First-principles data

With BEEF-vdW, we obtain for Sb substituting for S in KHS (Cmcm) (1 in 8) a ΔE_sub of 3.11 eV.
With MACE-MPA-0 (machine-learned potential), we obtain for Cd2In2O5(11-20) surface (R3m, rhombohedral) (7.1 Å thick film) a specific surface energy of 0.73 J/m^2.
With r2SCAN+rVV10, we obtain for the neutral gold self-interstitial in Pd6AuSn12 (R-3, rhombohedral) (supercell of 38 atoms) (remark: doubtful) a DOS within ~0.4 eV of E_F of 0.422 states/eV per atom.
Calculations on a 2D form of CrPO5 (P4/n, tetragonal) (1L) with HSE06 yield an IP of 9.03 eV.
With HSE06, we obtain for Ni substituting for Co in CoSi4 (I4/mmm) (1 in 5) a ΔE_sub of 0.45 eV.
Calculations on substitutional indium on the cadmium site in CdSnAsSb (R3m, rhombohedral) (1-in-7 replacement) with HSE06 (remark: doubtful) yield a ΔE_sub of 0.06 eV.
Calculations on Pb2Cd2S3Te (Cm, monoclinic) with PET-MAD-S 1.6 (machine-learned potential) yield a lowest Γ-point phonon frequency excluding acoustic modes (imaginary reported as negative) of 32.41 cm^-1.
Calculations on substitutional copper on the silver site in AgNO3 (R-3c, rhombohedral) (1-in-6 replacement) with PBE0 yield a calculated largest energy gap near the Fermi level of 2.840 eV and a calculated energy gap between occupied and unoccupied states of 2.840 eV.